Cu3Se4Si (I-42m) was studied in r²SCAN, where its magnetization M equals 0.00 μB/atom.

Be7CrSb16Sn8 (I-4) was studied in HSEsol, where its magnetization M equals 0.13 μB/atom.

Within HSE, Ba15SrHf4Ti12O48 (R3m) is found to have a magnetization M of 0.00 μB/atom.

CoGdIn5 (P4/mmm) was studied in r²SCAN, where its magnetization M equals 0.00 μB/atom.

Fe15InPt40 (P1) was studied in r²SCAN, where its magnetization M equals 1.14 μB/atom.

Within r²SCAN, Co2P (P-6) is found to have a magnetization M of 0.00 μB/atom.

Within HSE, BrHg27S26 (F-43m) is found to have a magnetization M of 0.00 μB/atom.

BaLi2SnTe4 (I-42m) was studied in r²SCAN, where its magnetization M equals 0.00 μB/atom.